First-principles data

Formula, Symmetry, Case, Theory, Result
Co3Si, P6_3/mmc, "Be-for-Si substitution (Be_Si), 1 in 6", r²SCAN+rVV10, spin polarisation near the Fermi level -62.32 %; largest spin moment on one atom 1.668 μB
FeYSi (100), P4/nmm, 8.0 Å film, PBEsol+DMFT, theoretical band gap 0.0 eV